## CSi7 (P-4m2), N substituting for C, 1 in 4
GFN1-xTB (tight binding) results
density of electronic states g(E) within roughly 0.4 eV on either side of the Fermi level: 0.119 states/eV per atom